{"compound": "Hf(OMe)4 adsorbed on amorphous SiO2 with 2.1 OSiMe3 and 2.1 OH per nm²", "system": "undissociated, 0.69 molecules/nm²", "method": "r²SCAN+rVV10", "remark": "one small patch, and a learned potential made the glass; the surface is metastable, as it has a lower form; at best metastable, as a reacted form is lower in r2SCAN+rVV10", "shortest adsorbate–surface Hf–O distance [Å]": 2.39, "maximum adsorption-induced Hf–O bond length change [Å]": 0.065, "maximum adsorption-induced C–O bond length change [Å]": 0.017}